[r²SCAN] MnCo [Pm-3m]: density = 8.25 g/cm³, energy above competing phases = 70 meV/atom, cohesive energy = 4.08 eV/atom, states at Fermi level = 0.74 per eV per atom
[r²SCAN] TaPd6Cd [P4/mmm]: density = 12.45 g/cm³, energy above competing phases = -54 meV/atom, cohesive energy = 4.67 eV/atom, states at Fermi level = 0.25 per eV per atom
[r2SCANh] Mg16MnSn15O48 [R3]: density = 5.61 g/cm³, energy above competing phases = 18 meV/atom
[r²SCAN] lanthanum(III) selenite [Pnma]: density = 5.07 g/cm³, energy above competing phases = -158 meV/atom, cohesive energy = 4.97 eV/atom
[vdW-DF-cx] Bi4GeS7 [P-3m1]: density = 6.36 g/cm³, energy above competing phases = 34 meV/atom
[r²SCAN] B2 YRh [Pm-3m]: density = 7.99 g/cm³, energy above competing phases = -81 meV/atom, cohesive energy = 5.65 eV/atom, states at Fermi level = 0.44 per eV per atom
[r²SCAN] cristobalite-type BAsO4 [I-4]: density = 3.63 g/cm³, energy above competing phases = -50 meV/atom, cohesive energy = 5.18 eV/atom [experiment: density = 3.64 g/cm³ (tetragonal, 298 K)]
[r2SCAN+U] K2MoF5 [P212121]: density = 3.35 g/cm³, energy above competing phases = -3 meV/atom
[r2SCAN+U] Ruddlesden–Popper Sr3Ti2O7: density = 5.03 g/cm³, energy above competing phases = -2 meV/atom
[r²SCAN] PdGeTe [Pca21]: density = 8.02 g/cm³, energy above competing phases = 25 meV/atom, cohesive energy = 3.72 eV/atom, states at Fermi level = 0.14 per eV per atom
[r²SCAN] Co20Al3B6 [Fm-3m]: density = 7.82 g/cm³, energy above competing phases = 34 meV/atom, cohesive energy = 5.11 eV/atom, states at Fermi level = 0.86 per eV per atom
[r²SCAN] ScTi2N3 [Immm]: density = 5.05 g/cm³, energy above competing phases = 18 meV/atom, cohesive energy = 6.63 eV/atom, states at Fermi level = 0.34 per eV per atom